First-principles data

H in an interstitial position in amorphous In-Ga-Sn-Zn oxide (In:Ga:Sn:Zn = 2:1:1:2) / HSE06 (relaxed in HSE06) (remark: a learned potential made the glass; not checked against measurements; some of its traps are shallow in r2SCAN, and may ionise in a larger cell) / inter-site SD of the energy change on going from the hydride to a hydroxyl beside two trapped electrons at net charge -1: 0.41 eV